Computed values

At the LAK on r²SCAN geometries level, SiGe (F-43m) with a substitutional phosphorus concentration of 1.5×10²¹ cm⁻³ (6.25% of the silicon sublattice) (periodically doped ordered alloy, neutral impurities, r2SCAN cell parameters from before doping, excluding SOC) (remark: the same calculation in HSE06 missed its lab check) shows an optical effective mass (undoped host with as many electrons in rigid bands) of 0.406 m_e and a unscreened plasma energy (undoped host with as many electrons in rigid bands) of 2.23 eV. According to r2SCAN, Si$_{3}$Ge (P-4m2) doped with antimony to 3.8×10²⁰ cm⁻³ (3.12% of the germanium sites) (periodically doped ordered alloy, neutral impurities, r2SCAN cell parameters from before doping, excluding SOC) (remark: the same calculation in HSE06 missed its lab check) has an optical effective mass (undoped host with as many electrons in rigid bands) of 0.432 m_e and a unscreened plasma energy (undoped host with as many electrons in rigid bands) of 1.10 eV. At the r2SCAN level, 3C-SiC (F-43m) with P on 0.926% of the Si sites (4.5×10²⁰ cm⁻³) (periodic array of neutral dopants, at the undoped r2SCAN lattice, no spin-orbit coupling) (remark: the same calculation in HSE06 missed its lab check) shows an optical effective mass (undoped host with as many electrons in rigid bands) of 0.327 m_e and a unscreened plasma energy (undoped host with as many electrons in rigid bands) of 1.38 eV. At the r2SCAN level, Si$_{3}$Ge (P-4m2) doped with indium to 7.5×10²⁰ cm⁻³ (2.08% of the silicon sites) (ordered alloy, periodic array of neutral dopants, site beside 2 Si and 2 Ge, at the undoped r2SCAN lattice, site symmetry mm2, no spin-orbit coupling) (remark: the same calculation in HSE06 missed its lab check; another form is close in energy, and other methods may prefer it) shows an optical effective mass (undoped host with as many holes in rigid bands) of 0.344 m_e and a unscreened plasma energy (undoped host with as many holes in rigid bands) of 1.74 eV. According to r2SCAN, Si (Fd-3m) doped with 1.56 at.% substitutional Al (7.7×10²⁰ cm⁻³) (periodic charge-neutral doping, pristine r2SCAN lattice constants, SOC not included) (remark: the same calculation in HSE06 missed its lab check) has an optical effective mass (undoped host with as many holes in rigid bands) of 0.365 m_e and a unscreened plasma energy (undoped host with as many holes in rigid bands) of 1.71 eV. According to TASK on r²SCAN geometries, Si$_{3}$Ge (P-4m2) doped with bismuth to 2.5×10²⁰ cm⁻³ (2.08% of the germanium sites) (periodically doped ordered alloy, neutral impurities, r2SCAN cell parameters from before doping, excluding SOC) (remark: the same calculation in HSE06 missed its lab check; the sampled k-points may miss some valleys) has an optical effective mass (undoped host with as many electrons in jellium) of 0.446 m_e and a unscreened plasma energy (undoped host with as many electrons in jellium) of 0.881 eV. At the TASK on r²SCAN geometries level, P-4m2 Si$_{3}$Ge with 3.12% of the Ge atoms replaced by P (3.8×10²⁰ cm⁻³) (periodically doped ordered alloy, neutral impurities, r2SCAN cell parameters from before doping, excluding SOC) (remark: the same calculation in HSE06 missed its lab check) shows an optical effective mass (undoped host with as many electrons in rigid bands) of 0.433 m_e and a unscreened plasma energy (undoped host with as many electrons in rigid bands) of 1.10 eV. At the r²SCAN on r²SCAN+rVV10 geometries level, 2H-WSe2 (P63/mmc) with Nb on 12.5% of the W sites (2.0×10²¹ cm⁻³) (bulk layered crystal, periodic array of neutral dopants, at the undoped r2SCAN+rVV10 lattice, no spin-orbit coupling) (remark: the same calculation in HSE06 missed its lab check; the sampled k-points may miss some valleys) shows an optical effective mass (undoped host with as many holes in jellium) of 0.911 m_e and a unscreened plasma energy (undoped host with as many holes in jellium) of 1.75 eV. At the LAK on r²SCAN+rVV10 geometries level, 2H-WSe$_{2}$:Nb (P63/mmc, [Nb] = 5.0×10²⁰ cm⁻³, 3.12% of W sites) (bulk layered host at its undoped r2SCAN+rVV10 lattice constants, regularly spaced neutral dopants, without spin-orbit effects) (remark: the same calculation in HSE06 missed its lab check; the sampled k-points may miss some valleys) shows an optical effective mass (undoped host with as many holes in jellium) of 0.838 m_e and a unscreened plasma energy (undoped host with as many holes in jellium) of 0.910 eV. At the LAK on r²SCAN geometries level, Si$_{3}$Ge (P-4m2) doped with antimony to 2.5×10²⁰ cm⁻³ (2.08% of the germanium sites) (periodically doped ordered alloy, neutral impurities, r2SCAN cell parameters from before doping, excluding SOC) (remark: the same calculation in HSE06 missed its lab check) shows an optical effective mass (undoped host with as many electrons in rigid bands) of 0.450 m_e and a unscreened plasma energy (undoped host with as many electrons in rigid bands) of 0.877 eV.